Calculated properties

The band of the bend of OH bonded to Si (mixed with the Si-O stretch of OH bonded to Si; motion of the slab's own bonds; the lower in wavenumber of 2 such; one mode per cell) at the reacting site before the step O-SiMe3* + Sn(NMe2)4 → O-Sn(NMe2)3* + SiMe3(NMe2) (earlier: SiMe3(NMe2) binds at O-H and loses NMe2 as HNMe2) on hydroxylated α-cristobalite SiO₂(101) (single silanols, 4.9 OH/nm²) (computational cell 1.6 nm² in area) was studied in rev-vdW-DF2 (remark: such values missed their lab check in r2SCAN+rVV10), where its harmonic vibrational frequency equals 865 1/cm.